Li2AuP [C2/c] / HSE06 with spin-orbit coupling / bandgap calculated using HSE06 with SOC 0.25 eV / valence-band-edge spin splitting calculated with HSE06 0.000 meV / Rashba spin-orbit coupling parameter at the top of the valence band in HSE06 0.00 eV Å / HSE06 spin splitting at the conduction band minimum 0.000 meV / Rashba spin-orbit coupling parameter at the bottom of the conduction band in HSE06 0.00 eV Å / valley splitting Δv of the valence band edge at the HSE06 level 0.000 meV
TlY2Cl7 [R-3] / HSE06 hybrid DFT / calculated direct gap Eg^dir 5.06 eV / density ρ 3.30 g/cm³ / E_compound − E_competing phases 56 meV/atom [observed: TlY2Cl7 (phase not stated): density 3.77 g/cm³ (single crystal, 5% Ce-doped)]